Simulation summary

1. ZnCu2 (space group Cmmm): DFT-r2SCAN elastic stiffness C44 85.7 GPa, elastic stiffness C55 87.3 GPa, elastic stiffness C66 80.2 GPa
2. Bi2CaBa2 (space group P-3m1): r2SCAN+rVV10 elastic stiffness C11 40.6 GPa, elastic stiffness C12 27.5 GPa, elastic stiffness C13 16.5 GPa, elastic stiffness C33 46.1 GPa, elastic stiffness C44 14.4 GPa, elastic stiffness C14 -6.0 GPa
3. LuBa2O4 (space group I4/mmm): DFT-r2SCAN elastic stiffness C11 171 GPa, elastic stiffness C12 48.6 GPa, elastic stiffness C13 65.2 GPa, elastic stiffness C33 172 GPa, elastic stiffness C44 38.1 GPa, elastic stiffness C66 49.1 GPa
4. Ba4Ge2O (space group P21/m): DFT-r2SCAN (remark: elastically unstable) elastic stiffness C44 4.5 GPa, elastic stiffness C55 14.2 GPa, elastic stiffness C66 -0.6 GPa, elastic stiffness C15 -2.9 GPa, elastic stiffness C25 0.2 GPa, elastic stiffness C35 2.8 GPa
5. Sc6GeSe2S3 (space group C2/m): DFT-r2SCAN elastic stiffness C46 21.0 GPa
6. ZnPt6La2B (space group R-3m): DFT-r2SCAN elastic stiffness C11 244 GPa, elastic stiffness C12 110 GPa, elastic stiffness C13 115 GPa, elastic stiffness C33 198 GPa, elastic stiffness C44 50.7 GPa, elastic stiffness C14 -18.0 GPa
7. BiSn3Zn4Sr2 (space group P-4m2): DFT-r2SCAN elastic stiffness C11 65.3 GPa, elastic stiffness C12 50.4 GPa, elastic stiffness C13 33.4 GPa, elastic stiffness C33 89.2 GPa, elastic stiffness C44 25.1 GPa, elastic stiffness C66 21.6 GPa
8. CuMgS2O8 (space group P21/c): DFT-r2SCAN elastic stiffness C44 52.3 GPa, elastic stiffness C55 49.7 GPa, elastic stiffness C66 50.9 GPa, elastic stiffness C15 -25.6 GPa, elastic stiffness C25 -7.1 GPa, elastic stiffness C35 -24.2 GPa
9. La4CuIn12 (space group Im-3m): DFT-r2SCAN elastic stiffness C11 98.2 GPa, elastic stiffness C12 39.3 GPa, elastic stiffness C44 33.0 GPa
10. Ga4Pt6Sr (space group P-6m2): DFT-r2SCAN elastic stiffness C11 238 GPa, elastic stiffness C12 135 GPa, elastic stiffness C13 131 GPa, elastic stiffness C33 220 GPa, elastic stiffness C44 55.4 GPa
11. C6H8CaN2O8S2 (space group P-1): r2SCAN+rVV10 elastic stiffness C11 30.7 GPa, elastic stiffness C12 19.6 GPa, elastic stiffness C13 20.4 GPa, elastic stiffness C22 45.9 GPa, elastic stiffness C23 33.6 GPa, elastic stiffness C33 81.9 GPa
12. Ga3PdSc (space group Pm-3m): DFT-r2SCAN elastic stiffness C11 168 GPa, elastic stiffness C12 81.2 GPa, elastic stiffness C44 54.1 GPa
13. FeMo5Nb6 (space group Immm): DFT-r2SCAN elastic stiffness C44 56.7 GPa, elastic stiffness C55 119 GPa, elastic stiffness C66 53.2 GPa
14. triclinic Ca2P2O7·2H2O: DFT-r2SCAN elastic stiffness C24 8.1 GPa, elastic stiffness C25 -2.3 GPa, elastic stiffness C26 11.3 GPa, elastic stiffness C34 -7.6 GPa, elastic stiffness C35 5.1 GPa, elastic stiffness C36 1.7 GPa
15. AlGaFe6 (space group P4/mmm): DFT-r2SCAN elastic stiffness C11 189 GPa, elastic stiffness C12 159 GPa, elastic stiffness C13 169 GPa, elastic stiffness C33 182 GPa, elastic stiffness C44 139 GPa, elastic stiffness C66 127 GPa
16. CaInSb (space group Cmcm): r2SCAN+rVV10 elastic stiffness C11 84.3 GPa, elastic stiffness C12 20.6 GPa, elastic stiffness C13 18.6 GPa, elastic stiffness C22 81.9 GPa, elastic stiffness C23 28.6 GPa, elastic stiffness C33 94.3 GPa
17. LiClO2 (space group P42/ncm): r2SCAN+rVV10 (remark: elastically unstable) elastic stiffness C11 36.3 GPa, elastic stiffness C12 24.3 GPa, elastic stiffness C13 20.2 GPa, elastic stiffness C33 24.2 GPa, elastic stiffness C44 -1.3 GPa, elastic stiffness C66 29.3 GPa
18. MnSiB2O6 (space group R-3): r2SCAN+U elastic stiffness C11 442 GPa, elastic stiffness C12 126 GPa, elastic stiffness C13 88.6 GPa, elastic stiffness C33 224 GPa, elastic stiffness C44 55.9 GPa, elastic stiffness C14 17.1 GPa
19. Mn5VSi2 (space group R-3m): DFT-r2SCAN elastic stiffness C11 428 GPa, elastic stiffness C12 149 GPa, elastic stiffness C13 112 GPa, elastic stiffness C33 447 GPa, elastic stiffness C44 111 GPa, elastic stiffness C14 -33.2 GPa
20. O′3-type Co2Na3SbO6: r2SCAN+U elastic stiffness C44 55.3 GPa, elastic stiffness C55 57.1 GPa, elastic stiffness C66 69.9 GPa, elastic stiffness C15 1.9 GPa, elastic stiffness C25 1.4 GPa, elastic stiffness C35 2.2 GPa
21. SrGa2O4 (strontium gallate) (space group P21): DFT-r2SCAN elastic stiffness C44 44.1 GPa, elastic stiffness C55 49.0 GPa, elastic stiffness C66 34.9 GPa, elastic stiffness C15 7.9 GPa, elastic stiffness C25 -3.3 GPa, elastic stiffness C35 1.7 GPa
22. C10H8N2O4Zn (space group P-1): r2SCAN+rVV10 elastic stiffness C24 8.1 GPa, elastic stiffness C25 -0.7 GPa, elastic stiffness C26 0.7 GPa, elastic stiffness C34 -8.4 GPa, elastic stiffness C35 2.6 GPa, elastic stiffness C36 -1.9 GPa
23. InBiS3 (space group P21/m): r2SCAN+rVV10 elastic stiffness C46 -2.9 GPa
24. Fe2TiP2 (space group P-3m1): DFT-r2SCAN elastic stiffness C11 198 GPa, elastic stiffness C12 82.6 GPa, elastic stiffness C13 75.0 GPa, elastic stiffness C33 223 GPa, elastic stiffness C44 83.0 GPa, elastic stiffness C14 21.2 GPa
25. RhZrSc4 (space group C2/m): DFT-r2SCAN elastic stiffness C46 -5.9 GPa
26. Pd2InSb (space group P-6m2): DFT-r2SCAN elastic stiffness C11 138 GPa, elastic stiffness C12 111 GPa, elastic stiffness C13 91.1 GPa, elastic stiffness C33 174 GPa, elastic stiffness C44 58.9 GPa
27. Ir7Y4Ge6 (space group Im-3m): DFT-r2SCAN elastic stiffness C11 294 GPa, elastic stiffness C12 109 GPa, elastic stiffness C44 113 GPa
28. AuCs2PS4 (space group Pbcm): r2SCAN+rVV10 elastic stiffness C44 8.0 GPa, elastic stiffness C55 2.7 GPa, elastic stiffness C66 2.2 GPa
29. MoRb2Cl6 (space group R-3m): r2SCAN+U+rVV10 elastic stiffness C11 33.3 GPa, elastic stiffness C12 13.7 GPa, elastic stiffness C13 9.9 GPa, elastic stiffness C33 36.5 GPa, elastic stiffness C44 3.1 GPa, elastic stiffness C14 5.5 GPa
30. C2H12GaN2O11P3 (space group Cc): r2SCAN+rVV10 elastic stiffness C44 18.9 GPa, elastic stiffness C55 29.5 GPa, elastic stiffness C66 13.6 GPa, elastic stiffness C15 -23.1 GPa, elastic stiffness C25 -4.9 GPa, elastic stiffness C35 -19.6 GPa
31. LaLu3S6 (space group P21/m): DFT-r2SCAN elastic stiffness C11 130 GPa, elastic stiffness C12 38.9 GPa, elastic stiffness C13 56.4 GPa, elastic stiffness C22 140 GPa, elastic stiffness C23 54.5 GPa, elastic stiffness C33 142 GPa
32. EuRu2P2 (space group I4/mmm): DFT-r2SCAN elastic stiffness C11 270 GPa, elastic stiffness C12 103 GPa, elastic stiffness C13 51.8 GPa, elastic stiffness C33 69.2 GPa, elastic stiffness C44 41.9 GPa, elastic stiffness C66 137 GPa